Computed values

When ZnMgRb2Cl6 [R-3m, no. 166] is calculated with r2SCAN+rVV10, the density of states effective mass for electrons is 0.62 m0, the effective conduction band density of states (300 K) is 1.2e+19 cm⁻³, the energy difference between the first and second conduction bands is 0.80 eV, the effective mass (holes) is 2.7 m0, the valence-band density-of-states effective mass is 2.3 m0 and the effective valence band density of states (300 K) is 8.9e+19 cm⁻³.
We ran r2SCAN+rVV10 on K6SbO5Br [F-43m, no. 216] and found that its density of states effective mass for electrons is 0.49 m0, its effective conduction band density of states (300 K) is 8.6e+18 cm⁻³, its energy difference between the first and second conduction bands is 2.29 eV and its ΔE(VB1–VB2) is 0.00 eV.